First-principles data

With DFT-PBEsol, we obtain for randomly distributed Ta vacancies in TaAl3 [I4/mmm] (D0_22 phase, defects on 25% of Ta sites, or 6.2 per 100 total sites) an RMS atomic displacement from lattice sites of 0.08 Å and a largest principal strain against the perfect crystal at equal volume (in any cell, uncertain by up to 2 points) of 0.4 %.
Calculations on gaseous RuO2I (name: iododioxoruthenium) with binary-encounter-Bethe (BEB) theory on Hartree-Fock orbitals with an ωB97M-V threshold (remark: not checked against measurements; Hartree-Fock's electronic state may differ from DFT's) yield a peak electron-impact TICS of 11.1 Å² and an electron ionization (EI) cross-section peak energy of 76 eV.
With unimolecular rate theory on r²SCAN-D4//PBE0-D3(BJ), we obtain for gaseous CH3CH2CH3 (N2 bath gas at 100 Pa, reactant at 10 Pa) (remark: the same calculation in ωB97M-V missed its lab check on main-group rates) a log10 of an upper bound on the summed rates of all one-step unimolecular decomposition channels in s⁻¹ at 100 °C of -27.3, a log10 of an upper bound on the summed rates of all one-step unimolecular decomposition channels in s⁻¹ at 200 °C of -17.5, a log10 of an upper bound on the summed rates of all one-step unimolecular decomposition channels in s⁻¹ at 300 °C of -11.2, a log10 of an upper bound on the summed rates of all one-step unimolecular decomposition channels in s⁻¹ at 400 °C of -6.9 and a temperature for an upper-limit total one-step unimolecular decomposition rate of 0.01 s⁻¹ of 585 °C.
With rev-vdW-DF2//r²SCAN+rVV10, we obtain for the reaction Cl* + H* → HCl(g) (recombinative desorption) at neighbouring atoms of two dimers in one row (Si-Cl and Si-H) on otherwise clean Si(001)-2×1, with one Sn atom just under the site (2.36 nm² cell) (remark: not checked against measurements) an energy change of reaction, final state = separated products of 2.19 eV.
With transition-state theory on r²SCAN+rVV10, we obtain for MoCl5 adsorbed on a full inhibitor layer of 1,3-dimethylimidazol-2-ylidene (bound by IMe → C5H7N2* + ½ H2; 2.6 per nm²) on Mo (110), bare (supercell area of 1.54 nm²) (remark: not checked against measurements; with estimated vibrations) an Arrhenius activation energy of molecular desorption at 400 °C of 3.37 eV, a log10 A (s⁻¹), molecular desorption, 400 °C of 18.1, a log10 of the first-order rate constant for molecular desorption in s⁻¹ at 250 °C of -14.4, a log10 of the first-order rate constant for molecular desorption in s⁻¹ at 400 °C of -7.2 and a log10 of the first-order rate constant for molecular desorption in s⁻¹ at 550 °C of -2.6.
With PBE0-D3(BJ)//ωB97X-D3(BJ), we obtain for the Br-loss channel forming LaBr(NH2)⁻ in DEA to gaseous LaBr2(NH2) (remark: not checked against measurements) a thermochemical reaction threshold ΔE(0 K) of 3.84 eV.
Calculations on ZrO2 in the tetragonal P42/nmc structure with Sr replacing 3.12% of the cations, charge-balanced by vacancies on 1.56% of the O sites (lattice-matched to the polar phase's (001) plane under 0% biaxial strain, own minimum-energy orientation, cation disorder from a single Zr31SrO63 SQS) with r²SCAN+rVV10 yield a cell volume divided by the number of cation sites of 34.09 Å^3 and an average in-plane normal stress, (σ1 + σ2)/2, tension positive of 0.9 GPa.
With LAK + Landauer transport, we obtain for the (101)[010] symmetric tilt grain boundary in C11b MoSi2 (remark: the same calculation in r2SCAN missed its lab check on pure metals' clean boundaries; sensitive to the cell, as the crystal has few channels) an AR of 3.38 fΩ m², an average electron reflection coefficient of 27.7 % and a ballistic Landauer conductance per unit area of 0.08187 ×10¹⁵ S/m².
Calculations on rock-salt MgO with 2 Be for Mg in 16 formula units (one quasi-random cell, (001) film at +1% biaxial strain, space group P1, pseudocubic axes a ≤ b) with DFT-PBEsol (remark: not checked against measurements) yield a lattice parameter a of 4.226 Å, a b of 4.241 Å, a c-axis length of 4.158 Å, a volume per formula unit of 18.63 Å^3 and a maximum lattice angle deviation from 90° of 0.6 degrees.
Calculations on the gas-phase ligand-exchange reaction GaF3 + AlI3 → GaF2I + AlFI2 with r²SCAN-D4//ωB97X-D3(BJ) (remark: not checked against measurements) yield a ΔrH(298 K) of -85.7 kJ mol⁻¹.
With HSE06-D3(BJ)//r²SCAN+rVV10, we obtain for the reaction [C6H6N]* + Hf(MeCp)2Me(OMe) → Me* + [C6H6N]Hf(MeCp)2(OMe) (Hf(MeCp)2Me(OMe) = methoxo(methyl)bis(methylcyclopentadienyl)hafnium) at a full inhibitor layer of aniline (bound by aniline + OH* → C6H6N* + H2O; 4.2 per nm²) on a-HfO2 (6.7 OH/nm²) (supercell area of 1.19 nm²) (remark: not checked against measurements; a higher saddle may lie on the way; from a constrained structure, not a true saddle; one patch of a glass that a learned potential made) an apparent barrier (transition state vs. separated reactants) of 1.76 eV and an activation energy Ea referenced to the adsorbed state of 2.61 eV.
With PBEsol (partly with r²SCAN force constants) + T-matrix and Boltzmann transport, we obtain for Pb substituting for Ga in hexagonal GaN (q = +1, defect density 1×10²⁰ cm⁻³, without phonon-carrier scattering, orientational average) (remark: the same calculation in r2SCAN missed its lab check on dopants that give free carriers; the defect's scattering is probably a little low; from a small supercell, whose images affect the defect strongly) a lattice thermal conductivity κL at 200 K of 127 W m-1 K-1, a lattice thermal conductivity κL at 400 K of 77.1 W m-1 K-1 and a lattice thermal conductivity κL at 600 K of 56.7 W m-1 K-1.